DFT results

Within r2SCAN, Sc3CoPd2 (P4/mmm) is found to have an average atomic basin volume of scandium from Bader analysis of 10.9 Å³, an average atomic basin volume of cobalt from Bader analysis of 21.4 Å³ and an average atomic basin volume of palladium from Bader analysis of 24.4 Å³.
La6AgSn (I4/mmm) was studied in r2SCAN, where its average atomic basin volume of lanthanum from Bader analysis equals 32.1 Å³, its average atomic basin volume of silver from Bader analysis equals 32.2 Å³ and its average atomic basin volume of tin from Bader analysis equals 36.0 Å³.
Within r2SCAN, Rh3Zn2Si2 (R-3m) is found to have an average atomic basin volume of rhodium from Bader analysis of 16.6 Å³, an average atomic basin volume of zinc from Bader analysis of 13.2 Å³ and an average atomic basin volume of silicon from Bader analysis of 11.1 Å³.
Within r2SCAN, La2AgGa7 (P-4m2) is found to have an average atomic basin volume of lanthanum from Bader analysis of 23.3 Å³, an average atomic basin volume of silver from Bader analysis of 21.4 Å³ and an average atomic basin volume of gallium from Bader analysis of 19.4 Å³.
Within r2SCAN+rVV10, MgPtTe2 (Immm) is found to have an average atomic basin volume of magnesium from Bader analysis of 6.6 Å³, an average atomic basin volume of platinum from Bader analysis of 27.9 Å³ and an average atomic basin volume of tellurium from Bader analysis of 36.5 Å³.
Pd4AlGe (Pmc21) was studied in r2SCAN, where its average atomic basin volume of palladium from Bader analysis equals 17.3 Å³, its average atomic basin volume of aluminum from Bader analysis equals 6.2 Å³ and its average atomic basin volume of germanium from Bader analysis equals 12.8 Å³.
Rb3Sc2PaS6 (C2/m) was studied in r2SCAN+rVV10, where its average atomic basin volume of rubidium from Bader analysis equals 26.2 Å³, its average atomic basin volume of scandium from Bader analysis equals 10.9 Å³, its average atomic basin volume of protactinium from Bader analysis equals 20.5 Å³ and its average atomic basin volume of sulfur from Bader analysis equals 30.3 Å³.
Within r2SCAN+rVV10, KPdPSe4 (I4/mcm) is found to have an average atomic basin volume of potassium from Bader analysis of 21.1 Å³, an average atomic basin volume of palladium from Bader analysis of 24.3 Å³, an average atomic basin volume of phosphorus from Bader analysis of 15.0 Å³ and an average atomic basin volume of selenium from Bader analysis of 34.1 Å³.
RbTi2Br8 (P-1) was studied in r2SCAN+U+rVV10, where its average atomic basin volume of rubidium from Bader analysis equals 31.0 Å³, its average atomic basin volume of titanium from Bader analysis equals 11.1 Å³ and its average atomic basin volume of bromine from Bader analysis equals 40.0 Å³.
YTi2Ni9 (P4/mmm) was studied in r2SCAN, where its average atomic basin volume of yttrium from Bader analysis equals 12.5 Å³, its average atomic basin volume of titanium from Bader analysis equals 8.9 Å³ and its average atomic basin volume of nickel from Bader analysis equals 12.9 Å³.
Within r2SCAN+U, Ba2YCu3O6F (Pmmm) is found to have an average atomic basin volume of barium from Bader analysis of 22.6 Å³, an average atomic basin volume of yttrium from Bader analysis of 11.9 Å³, an average atomic basin volume of copper from Bader analysis of 11.0 Å³, an average atomic basin volume of oxygen from Bader analysis of 12.6 Å³ and an average atomic basin volume of fluorine from Bader analysis of 12.6 Å³.
NaMn(SCN)3·3H2O (P-3) was studied in r2SCAN+rVV10, where its average atomic basin volume of sodium from Bader analysis equals 8.2 Å³, its average atomic basin volume of manganese from Bader analysis equals 10.9 Å³, its average atomic basin volume of carbon from Bader analysis equals 11.0 Å³, its average atomic basin volume of oxygen from Bader analysis equals 19.5 Å³, its average atomic basin volume of nitrogen from Bader analysis equals 19.1 Å³ and its average atomic basin volume of hydrogen from Bader analysis equals 2.4 Å³.
PtCu4Au3 (I4/mmm) was studied in r2SCAN, where its average atomic basin volume of platinum from Bader analysis equals 17.8 Å³, its average atomic basin volume of copper from Bader analysis equals 10.7 Å³ and its average atomic basin volume of gold from Bader analysis equals 17.7 Å³.
Within r2SCAN, Rb2K5Au5O2 (Immm) is found to have an average atomic basin volume of rubidium from Bader analysis of 26.9 Å³, an average atomic basin volume of potassium from Bader analysis of 21.5 Å³, an average atomic basin volume of gold from Bader analysis of 41.7 Å³ and an average atomic basin volume of oxygen from Bader analysis of 16.5 Å³.
Within r2SCAN+rVV10, Rb4CrS4 (P42/nmc) is found to have an average atomic basin volume of rubidium from Bader analysis of 29.6 Å³, an average atomic basin volume of chromium from Bader analysis of 10.2 Å³ and an average atomic basin volume of sulfur from Bader analysis of 38.4 Å³.
Within r2SCAN+rVV10, C4H22Cl3NdO10 (P-1) is found to have an average atomic basin volume of neodymium from Bader analysis of 15.8 Å³, an average atomic basin volume of hydrogen from Bader analysis of 3.1 Å³, an average atomic basin volume of carbon from Bader analysis of 6.7 Å³, an average atomic basin volume of oxygen from Bader analysis of 16.0 Å³ and an average atomic basin volume of chlorine from Bader analysis of 32.1 Å³.
Within r2SCAN, Sc4Mo2Al3C3 (C2/c) is found to have an average atomic basin volume of scandium from Bader analysis of 10.6 Å³, an average atomic basin volume of molybdenum from Bader analysis of 16.8 Å³, an average atomic basin volume of aluminum from Bader analysis of 23.4 Å³ and an average atomic basin volume of carbon from Bader analysis of 13.3 Å³.
ScCo2Sb (Fm-3m) was studied in r2SCAN, where its average atomic basin volume of scandium from Bader analysis equals 9.9 Å³, its average atomic basin volume of cobalt from Bader analysis equals 14.1 Å³ and its average atomic basin volume of antimony from Bader analysis equals 20.8 Å³.
Within r2SCAN, Ce3FeInS7 (P63) is found to have an average atomic basin volume of cerium from Bader analysis of 20.1 Å³, an average atomic basin volume of iron from Bader analysis of 11.1 Å³, an average atomic basin volume of indium from Bader analysis of 17.2 Å³ and an average atomic basin volume of sulfur from Bader analysis of 27.0 Å³.
BaHfSe3 (C2221) was studied in r2SCAN+rVV10, where its average atomic basin volume of barium from Bader analysis equals 28.8 Å³, its average atomic basin volume of hafnium from Bader analysis equals 12.8 Å³ and its average atomic basin volume of selenium from Bader analysis equals 32.8 Å³.
Er6Zn23 (Fm-3m) was studied in r2SCAN, where its average atomic basin volume of erbium from Bader analysis equals 18.1 Å³ and its average atomic basin volume of zinc from Bader analysis equals 16.3 Å³.
Within r2SCAN+rVV10, RbKMgCl4 (I4mm) is found to have an average atomic basin volume of rubidium from Bader analysis of 27.4 Å³, an average atomic basin volume of potassium from Bader analysis of 22.4 Å³, an average atomic basin volume of magnesium from Bader analysis of 5.3 Å³ and an average atomic basin volume of chlorine from Bader analysis of 33.1 Å³.
Within r2SCAN, Mg5Pd3 (I4/mcm) is found to have an average atomic basin volume of magnesium from Bader analysis of 6.6 Å³ and an average atomic basin volume of palladium from Bader analysis of 35.9 Å³.
Within r2SCAN, Cu2Cr3HfSe8 (R-3m) is found to have an average atomic basin volume of copper from Bader analysis of 15.0 Å³, an average atomic basin volume of chromium from Bader analysis of 10.8 Å³, an average atomic basin volume of hafnium from Bader analysis of 13.0 Å³ and an average atomic basin volume of selenium from Bader analysis of 27.1 Å³.
SnSO4 (P-1) was studied in r2SCAN+rVV10, where its average atomic basin volume of tin from Bader analysis equals 21.3 Å³, its average atomic basin volume of sulfur from Bader analysis equals 3.5 Å³ and its average atomic basin volume of oxygen from Bader analysis equals 14.8 Å³.
Within r2SCAN+U+rVV10, C3H7CoNO7 (P212121) is found to have an average atomic basin volume of nitrogen from Bader analysis of 12.1 Å³, an average atomic basin volume of hydrogen from Bader analysis of 3.9 Å³, an average atomic basin volume of cobalt from Bader analysis of 9.2 Å³, an average atomic basin volume of carbon from Bader analysis of 6.3 Å³ and an average atomic basin volume of oxygen from Bader analysis of 15.7 Å³.
Zn2BeO3 (Imm2) was studied in r2SCAN, where its average atomic basin volume of zinc from Bader analysis equals 10.0 Å³, its average atomic basin volume of beryllium from Bader analysis equals 1.5 Å³ and its average atomic basin volume of oxygen from Bader analysis equals 12.7 Å³.
Within r2SCAN, Mg2Ir2Ge (C2/c) is found to have an average atomic basin volume of magnesium from Bader analysis of 6.3 Å³, an average atomic basin volume of iridium from Bader analysis of 29.3 Å³ and an average atomic basin volume of germanium from Bader analysis of 16.9 Å³.
Within r2SCAN, Eu5Pt4 (Pnma) is found to have an average atomic basin volume of europium from Bader analysis of 20.2 Å³ and an average atomic basin volume of platinum from Bader analysis of 31.7 Å³.
Within r2SCAN, La3Ag11 (Immm) is found to have an average atomic basin volume of lanthanum from Bader analysis of 23.6 Å³ and an average atomic basin volume of silver from Bader analysis of 21.7 Å³.
CaRhIn6 (P4/mmm) was studied in r2SCAN, where its average atomic basin volume of calcium from Bader analysis equals 17.2 Å³, its average atomic basin volume of rhodium from Bader analysis equals 22.0 Å³ and its average atomic basin volume of indium from Bader analysis equals 26.7 Å³.
Within r2SCAN, AgCuHgSnS4 (I-4) is found to have an average atomic basin volume of silver from Bader analysis of 22.1 Å³, an average atomic basin volume of copper from Bader analysis of 14.0 Å³, an average atomic basin volume of mercury from Bader analysis of 24.9 Å³, an average atomic basin volume of tin from Bader analysis of 19.1 Å³ and an average atomic basin volume of sulfur from Bader analysis of 25.8 Å³.